Computed values

| Compound | Symmetry | System | Theory | Shortest H-Ru distance [Å] |
|---|---|---|---|---|
| hexagonal Ru | P6_3/mmc, hexagonal | Al_Ru-H_i pair, 96-site supercell, 2.02 Å apart, sharing 4 host neighbours, H beside 5 Ru | r²SCAN | 1.90 |